Simulation summary

Q: What does r2SCAN meta-GGA give for Ba2LaNbO6 (I4/m)?
A: The effective mass of electrons in the (001) plane is 1.2 mₑ and the effective electron mass in the c direction is 0.56 mₑ.